Calculated properties

compound, symmetry, functional, remark, S1 exciton binding energy on the G₀W₀ band structure [eV]
zinc-blende CdSe, F-43m, the Wannier-Mott model (on r2SCAN's masses and permittivity), by the Wannier-Mott model, 0.0216